the Hf<sub>2</sub>Cu/ZnO(000-1) interface was studied in r2SCAN with HSE06 band edges (remark: this method failed its lab check), where its electron barrier equals 0.15 eV and its hole barrier equals 2.35 eV.
Within a dielectric-dependent hybrid + spin-orbit coupling, a KTaO<sub>3</sub>/CaSnO<sub>3</sub> heterostructure, strained to SrTiO<sub>3</sub> (001) is found to have a hole barrier from the first layer into the second of 0.525 eV, a theoretical first layer's gap of 3.854 eV and a theoretical second layer's gap of 5.189 eV.
a film of Ir<sub>3</sub>Re on a-Al<sub>2</sub>O<sub>3</sub> was studied in r²SCAN (remark: a learned potential made the glass; this method failed a lab check: effective work function on HfO₂), where its effective work function equals 4.857 eV.
a PtSSe/MoS<sub>2</sub> heterobilayer was studied in r2SCAN+rVV10 with HSE06 band edges (remark: this method failed a lab check: barrier for holes), where its hole barrier from the lower sheet into the upper equals -0.210 eV.
Pm-3m KZnF<sub>3</sub>(100) deposited on R-3m Sr<sub>3</sub>V<sub>2</sub>O<sub>8</sub>(0001) was studied in r2SCAN+rVV10, where its work of separation equals 1.00 J/m², its shortest distance across equals 1.98 Å and its interface dipole equals 2.07 eV.
I4<sub>1</sub>/amd Sn(110) deposited on P4<sub>2</sub>/mbc SeO<sub>2</sub>(100) was studied in r2SCAN+rVV10 (remark: this method failed a lab check: work of separation), where its work of separation equals 0.73 J/m².
Fm-3m ScB<sub>12</sub>(111) deposited on P6<sub>3</sub>/mmc MoSe<sub>2</sub>(0001) was studied in r2SCAN+rVV10, where its shortest distance across equals 2.08 Å and its interface dipole equals 0.26 eV.
Within r²SCAN, Ta3Hf on amorphous ZrO2 (remark: a learned potential made the glass) is found to have a work function of the parted electrode of 3.781 eV and a unrelaxed work of separation of 3.849 J/m².
the RhPb/β-Ga<sub>2</sub>O<sub>3</sub>(100) interface was studied in r2SCAN with HSE06 band edges (remark: this method failed its lab check), where its electron barrier equals 0.37 eV and its hole barrier equals 3.82 eV.
Within r²SCAN, a film of crystalline NbRh on a-HfO<sub>2</sub> (remark: a learned potential made the glass; this method failed its lab check) is found to have an effective work function of 4.111 eV.
P6<sub>3</sub>/mmc BN(0001) with an I4/mcm Ir<sub>3</sub>Si(001) overlayer was studied in r2SCAN+rVV10 with HSE06 band edges (remark: this method failed a lab check: a barrier's change between two metals on one substrate), where its electron barrier equals 3.24 eV and its hole barrier equals 2.28 eV.
platinum contact on GaN, Pt(311)/GaN(10-10), with sulfur on the nitrogen site at the interface (2.02 × 10¹⁴ atoms per square centimeter) was studied in HSE06 (remark: a lone dopant may differ; an idealized interface; the same calculation in r2SCAN failed its lab check on Si and Ge), where its energy relative to the main interface site (in place of N, in the interior of GaN) equals 2.74 eV, its energy relative to the main interface site (in place of N, in the third atomic layer of GaN) equals 0.94 eV and its energy relative to the main interface site (in place of N, in the first atomic layer of GaN) equals 0.00 eV.
Within r2SCAN+rVV10, Immm V<sub>3</sub>B<sub>4</sub>(001) deposited on F-43m VFeSb(110) (remark: this method failed a lab check: work of separation) is found to have a work of separation of 4.06 J/m².
lanthanum substitution for cobalt at the CoSi<sub>2</sub>(001)/Si<sub>0.5</sub>Ge<sub>0.5</sub>(001) interface (1.62 × 10¹⁴ atoms per square centimeter) was studied in r²SCAN (remark: another sort of site lies lower; the contact is strongly strained; a lone dopant may differ; an idealized interface; this method failed its lab check), where its energy relative to the main interface site (in place of Ge, in the interface) equals -1.14 eV, its energy relative to the main interface site (in place of Co, in the interface) equals 0.00 eV, its energy relative to the main interface site (in place of Co, in the third atomic layer of CoSi2) equals 2.96 eV, its energy relative to the main interface site (in place of Co, in the interior of CoSi2) equals 2.98 eV and its energy relative to the main interface site (in place of Si, in the interior of CoSi2) equals 2.86 eV.
the Ru(10-11)/ML ZrS<sub>3</sub> junction was studied in r2SCAN+rVV10 (remark: the sheet didn't stay whole), where its unrelaxed work of separation equals 4.198 J/m², its spacing equals 1.719 Å, its work function of the contact equals 5.022 eV and its change of vacuum level on adding the sheet equals -0.228 eV.
Within r²SCAN, amorphous SiO2 on InP (remark: a learned potential made the glass; this method failed its lab check) is found to have an insulator density of 2.308 g/cm³ and an insulator's optical permittivity of 2.179.
Within r2SCAN+rVV10 with HSE06 band edges, P-4m2 InGaP<sub>2</sub>(112) [zincblende (110)] with a P6<sub>3</sub>/mmc Ti<sub>2</sub>AlC(0001) overlayer (remark: this method failed a lab check: a barrier's change between two metals on one substrate) is found to have an electron barrier of 0.65 eV and a hole barrier of 1.13 eV.
the PtSi/CdTe(001) interface was studied in r²SCAN, where its interface energy equals 0.85 J/m².
Within r2SCAN with HSE06 band edges, the NbSn<sub>2</sub>/AlN(0001) interface (remark: this method failed its lab check) is found to have an electron barrier of 2.05 eV and a hole barrier of 3.56 eV.
Within r2SCAN+rVV10, Amm2 BaTiO<sub>3</sub>(100) deposited on Fm-3m SnF<sub>3</sub>(100) is found to have a shortest distance across of 2.01 Å.
Within HSE06 + spin-orbit coupling, an AlGaAs (Al fraction 0.5625)/InGaAs (In fraction 0.25) heterostructure, strained to GaAs (001) is found to have an electron barrier from the first layer into the second of -0.579 eV, a hole barrier from the first layer into the second of -0.427 eV, a theoretical first layer's gap of 1.956 eV and a theoretical second layer's gap of 0.950 eV.
Within r2SCAN with HSE06 band edges, a film of crystalline Ta<sub>3</sub>NbC<sub>4</sub> on a-ZrO<sub>2</sub>, with 4.5 interfacial O atoms per nm² (remark: a learned potential made the glass; doubtful) is found to have a hole barrier of 4.08 eV.
Within r²SCAN, Sb_Si at the A-type NiSi<sub>2</sub>/Si(111) interface (1.95 × 10¹⁴ atoms per square centimeter) (remark: a nearly equal site gives another shift; a lone dopant may differ; an idealized interface; this method failed its lab check) is found to have an electron barrier of 0.27 eV and a hole barrier of 0.51 eV.
Within r²SCAN, a film of Zr<sub>3</sub>Si on a-ZrO<sub>2</sub> (remark: a learned potential made the glass) is found to have a work function of the parted electrode of 3.455 eV and a unrelaxed work of separation of 3.906 J/m².
Within r²SCAN, Pd2As on InAs(001) is found to have an interface energy of 0.62 J/m².
R3m MoS<sub>2</sub>(0001) deposited on P2<sub>1</sub>/m PbTi<sub>3</sub>O<sub>7</sub>(001) was studied in r2SCAN+rVV10, where its work of separation equals 0.30 J/m², its shortest distance across equals 2.82 Å and its interface dipole equals -0.14 eV.
Within r2SCAN+rVV10, P-4m2 AlInP<sub>2</sub>(100) [zincblende (110)] deposited on Fddd Ag<sub>2</sub>SO<sub>4</sub>(011) is found to have a work of separation of 1.65 J/m², a shortest distance across of 1.83 Å and an interface dipole of 1.18 eV.
Within r2SCAN+rVV10, a Cd(0001) coating on MoSi<sub>2</sub>(001) (molybdenum disilicide structure) is found to have a work of separation of 1.48 J/m², a work of adhesion (at most twice the metal's surface energy) of 0.92 J/m², a contact angle of 0 degrees and a spacing of 2.56 Å.
Within r²SCAN, FeRu on amorphous Al2O3 (remark: a learned potential made the glass) is found to have a work function of the parted electrode of 4.516 eV and a unrelaxed work of separation of 1.454 J/m².
Within r²SCAN, a film of PdTi on a-Al<sub>2</sub>O<sub>3</sub> (remark: a learned potential made the glass; this method failed a lab check: effective work function on HfO₂) is found to have an effective work function of 4.000 eV.
the Cu<sub>2</sub>As/Ga<sub>2</sub>AsSb(001) interface was studied in r²SCAN, where its interface energy equals 0.58 J/m².
the In/4H-SiC(000-1) interface was studied in r2SCAN with HSE06 band edges (remark: this method failed its lab check), where its electron barrier equals 2.57 eV and its hole barrier equals 0.57 eV. In experiments on In on SiC (6H), the Schottky barrier for electrons is 0.84 eV (300 K, n-type, I-V).